Compound & Space group & Method & Remark & Result \\
\hline
CaAl2P2 & R-3m & DFT-r2SCAN & - & formation energy -0.89 eV/atom \\
trigonal CaBa$_2$I$_3$Br$_3$ & P3, No. 143 & r²SCAN+rVV10 & - & ρ$_{calc}$ 4.91 g/cm3; E$_{coh}$ 3.94 eV/atom \\
rhombohedral TiMnCa$_2$N$_4$ & R$\bar{3}$m, No. 166 & DFT-r2SCAN & the magnetic order is undecided & magnetic moment per atom 0.38 Bohr magnetons per atom \\
Cs3CuC4 & R-3m & DFT-r2SCAN & - & magnetic moment per atom 0.00 Bohr magnetons per atom \\
LuAu2 & I4/mmm & DFT-r2SCAN & - & magnetic moment per atom 0.00 Bohr magnetons per atom \\
Lu6CoI12 & R-3 & r²SCAN+U+rVV10 & - & formation energy -1.25 eV/atom \\
hexagonal dysprosium orthoaluminate & P6$_3$cm, No. 185 & r²SCAN+rVV10 & 4f moments left out & magnetic moment per atom 0.00 Bohr magnetons per atom \\
orthorhombic FeNaS$_2$ & Cmce, No. 64 & DFT-r2SCAN & - & ρ$_{calc}$ 2.62 g/cm3; energy above the convex hull of competing phases 21 meV/atom; E$_{coh}$ 3.80 eV/atom \\